Simulation summary

Q: What does r²SCAN give for Ca2ScSbO6 (P21/c)?
A: The mass density is 4.68 g/cm3, the signed distance to the hull of all other phases (positive above) is -54 meV atom⁻¹ and the crystal binding energy relative to isolated atoms is 5.74 eV/atom.

Q: What does DD-r2SCANH with spin-orbit coupling give for Cs2(HF2)Br (#12)?
A: The calculated electronic band gap is 7.67 eV.

Task: estimate the HSE06 with spin-orbit coupling result for Cs2PbGeBr6 (#99).
Answer: Rashba parameter at the valence band maximum (HSE06) 0.11 eV Å, overall weight of one spin axis in the CB-edge spin texture with the HSE06 hybrid functional 50 %, HSE06+SOC band gap indirectness (E_dir − Eg) 0.00 eV, overall weight of one spin axis in the VB-edge spin texture with the HSE06 hybrid functional 50 % and valley splitting Δv of the valence band edge at the HSE06 level 0.000 meV

Task: estimate the r2SCAN, at 300 K with vibrations result for GeSi2O6 (P21/c).
Answer: vibrationally corrected r²SCAN volume at 300 K 13.17 Å³ per atom

Q: What does r²SCAN give for Cu3Ga3SiSe8 (#81)?
A: The magnetic moment per atom is 0.00 μB/atom.

Task: estimate the r²SCAN result for KCuTe (P63/mmc).
Answer: ε∞ 6.53

Q: What does r2SCAN+rVV10 give for Tl4SnS3 (#108)?
A: The CBM effective mass is 0.34 m_e.

Q: What does r2SCAN+rVV10 give for GeSiAs2O7 (#1)?
A: The magnetic moment per atom is 0.00 μB/atom.

Q: What does Boltzmann equation in r2SCAN give for RhAsS (Pmn21) (temperature: 300)?
A: The mean phonon thermal conductivity at 300 K calculated with the r2SCAN functional is 36.7 W m-1 K-1.

Q: What does r2SCAN+rVV10 give for CsPO3 (P21/c)?
A: The mass density is 3.90 g/cm3, the signed distance to the hull of all other phases (positive above) is -89 meV atom⁻¹ and the crystal binding energy relative to isolated atoms is 5.07 eV/atom.

Task: estimate the r2SCAN+rVV10 result for CsZnPSe4 (#23).
Answer: E_f -0.69 eV/atom

Task: estimate the r²SCAN result for CsCd2As4 (#139).
Answer: E_f -0.21 eV/atom